First-principles data

compound  symmetry  system  theory  remark  result
HfPt9Zn2  P4/mmm  neutral B in an interstitial position, 24-atom cell, from the pure elements  PBEsol  -  formation enthalpy -0.14 eV
ScZrSe(110) surface  P4/nmm  10.7 Å film  PET-OMat-S (machine-learned potential)  -  specific surface energy 0.87 J/m^2
Cu3PS4  P-43m  neutral P vacancy, 32-atom cell, from the pure elements  LDA  doubtful: it includes the strain energy of another functional's geometry  formation enthalpy 3.03 eV
Co5RuNi6Cu3  P31m  -  PBEsol  -  electronic DOS in a window of about ±0.4 eV centered on the Fermi energy 1.145 states/eV per atom; spin polarization P close to the Fermi level -27.49 %; maximum spin magnetic moment on a single atom 1.614 μ_B; energy of mixing ΔE_mix (reference states: Co2Ni2Cu and Ru2Ni2Cu, both in space group P-3m1) 23.82 meV per atom